First-principles data

We ran DFT-r2SCAN on LaMg2In2 (I4/mmm, no. 139) and found that its interband ε2 (3 eV) is 10 and its interband ε2 (5 eV) is 4.7.
When TlHg2TcF6 (P2_1/m, no. 11) is calculated with r2SCAN+rVV10, the nearest neighbours (Tc–F) is 1.93 Å, the nearest neighbours (Tl–F) is 2.36 Å and the nearest neighbours (Hg–F) is 2.65 Å.
We ran r2SCAN+rVV10 shifted to the HSE06 gap on Sr2HgAs2 (Cmc21) and found that its refractive index at 589 nm (along a) is 3.86, its refractive index at 589 nm (along b) is 3.59 and its refractive index at 589 nm (along c) is 3.65.
When CaLaY2Co (P4/mmm, no. 123) is calculated with DFT-r2SCAN, the quadrupole coupling size (La) is 18.7 MHz, the highest NQR line (La) is 4.00 MHz, the field gradient Vzz (Y) is -11.8 ×10²¹ V/m², the field gradient's asymmetry (Y) is 0.18, the field gradient Vzz (Co) is 4.42 ×10²¹ V/m² and the field gradient's asymmetry (Co) is 0.00.